Calculated properties

Within r2SCAN+rVV10, Bi13Te12Se4Cl8 in R-3m is found to have a magnetic moment of 0.0 μB/atom.
Within r2SCAN, Li5Rh3In8 in Pm-3m is found to have a magnetic moment of 0.0 μB/atom.
Lu6CoV5O24 in F222 was studied in r2SCAN+U, where its magnetic moment equals 0.1 μB/atom.
K2ThTi2O7 in Cmc21 was studied in r2SCAN, where its magnetic moment equals 0.0 μB/atom.